Computed values

When Fe4SnSb12 (space group Im-3) is calculated with r²SCAN, the states at the Fermi level is 0.26 per eV per atom.
We ran r²SCAN on SrPd2InSn (space group P21/m) and found that its states at the Fermi level is 0.55 per eV per atom.
When Zr3Au4 (space group I4/mmm) is calculated with r²SCAN, the states at the Fermi level is 0.43 per eV per atom.
We ran r2SCAN+U on CaW3O9 (space group P21/m) and found that its states at the Fermi level is 0.11 per eV per atom.
We ran r²SCAN on Ba4RhAu (space group P21/c) and found that its states at the Fermi level is 0.39 per eV per atom.
We ran r²SCAN on BaAuAl (space group P213) and found that its states at the Fermi level is 0.22 per eV per atom.
When Zr3Ni2Ga6 (space group Pmmn) is calculated with r²SCAN, the states at the Fermi level is 0.38 per eV per atom.
When Mg2RuGa3 (space group Cmcm) is calculated with r²SCAN, the states at the Fermi level is 0.47 per eV per atom.
When BaCaPtSi3 (space group Fmmm) is calculated with r²SCAN, the states at the Fermi level is 0.44 per eV per atom.
We ran r2SCAN+U on FrCrVF6 (space group Imma) and found that its states at the Fermi level is 0.16 per eV per atom.
When Yb2Fe17 (space group P63/mmc) is calculated with r²SCAN, the states at the Fermi level is 0.87 per eV per atom.
We ran r²SCAN on SrPdCuAs2 (space group P4/nmm) and found that its states at the Fermi level is 0.28 per eV per atom.
When HfNb2Ga (space group Cmcm) is calculated with r²SCAN, the states at the Fermi level is 0.80 per eV per atom.
When Li5Cr2N5 (space group P-1) is calculated with r²SCAN, the states at the Fermi level is 0.11 per eV per atom.
We ran r²SCAN on Sc4Mg5Ag2 (space group P2/m) and found that its states at the Fermi level is 0.81 per eV per atom.
When Cs3K2UO6 (space group C2/m) is calculated with r²SCAN, the states at the Fermi level is 0.30 per eV per atom.
When Pd2Au3In2 (space group C2/m) is calculated with r²SCAN, the states at the Fermi level is 0.28 per eV per atom.
When BiPdSe (space group P3m1) is calculated with r²SCAN, the states at the Fermi level is 0.41 per eV per atom.
We ran r²SCAN on La3Ga3Si2 (space group Cmcm) and found that its states at the Fermi level is 0.58 per eV per atom.
When Hf2Pd2Cu2InGa (space group P-4m2) is calculated with r²SCAN, the states at the Fermi level is 0.34 per eV per atom.
We ran r²SCAN on Ge13Si16P3 (space group P1) and found that its states at the Fermi level is 0.22 per eV per atom.
When SrNiSi3 (space group I4mm) is calculated with r²SCAN, the states at the Fermi level is 0.31 per eV per atom.
We ran r²SCAN on MgPtAu4 (space group C2/c) and found that its states at the Fermi level is 0.34 per eV per atom.
When In4Te3Se (space group P2/c) is calculated with r2SCAN+rVV10, the states at the Fermi level is 0.46 per eV per atom.